PbO2 (space group Pnma), yttrium-on-lead substitution (Y(Pb)), 1 in every 8 substituted by LDA → N(E) within ~0.4 eV of E_F 0.775 states/eV per atom
InS (space group Pnnm), rhodium-on-sulfur substitution (Rh(S)), 1 in every 16 substituted by PET-OMAD-S (machine-learned potential) → substitution energy 2.01 eV
Ta5WMo6 (space group Immm) by PET-OMat-S (machine-learned potential) → mean atomic volume 16.7 A^3/atom
Ca2GeS4 (space group P2_1), nitrogen-on-sulfur substitution (N(S)) (site 3 of 4), 1 in every 16 substituted by HSE06 → calculated largest E_g near the Fermi energy 2.460 eV, calculated electronic gap between occupied and empty levels 2.460 eV, total spin magnetic moment of the cell 1 μ_B, maximum site-projected spin moment 0.628 μ_B
Ti3MoC3 (space group Cmcm) by PET-OMAD-S (machine-learned potential) → mean atomic volume 11.0 A^3/atom
RhGeTe (space group Pbca) by r2SCAN → a-axis length 6.390 Å, unit-cell edge length b 6.427 Å, lattice parameter c 11.60 Å, D_calc 8.450 g/cm3, average nearest-neighbor distance 2.527 Å, shortest interatomic distance 2.447 Å
laitakarite (Bi4Se3), silver-on-bismuth substitution (Ag(Bi)) (3-fold site), 1 in every 16 substituted by r²SCAN+D3(BJ) → substitution energy 1.34 eV
Mg2Si (space group Pnma) by optPBE-vdW → N(E) within ~0.4 eV of E_F 0.213 states/eV per atom
HfSnPtSe6, antimony-on-tin substitution (Sb(Sn)) in a sheet, 1 in every 4 substituted by r2SCAN → a-axis length 6.515 Å, separation of the outermost nuclei along the surface normal 3.042 Å, average bond length at the dopant site (6 nearest neighbors) 2.745 Å, ΔA_atom/A_atom 0.532 %
La3YAg4O4 (space group I4mm) by PBEsol → N(E) within ~0.4 eV of E_F 0.224 states/eV per atom, E_mix (ref. LaAgO and YAgO, both P4/nmm) 3.442 meV per atom
GaAl2As3 (space group P6_3mc), (10-10) facet, t_film = 6.9 Å by PBEsol+D3(BJ) → valence band maximum below the vacuum level 5.21 eV
Pd2Au8Ag, (110) film, about 8 Å thick (on the ordered crystal's own axes), with Hg for the outermost Au by PBEsol (remark: doubtful) → N(E) within ~0.2 eV of E_F 0.333 states/eV per atom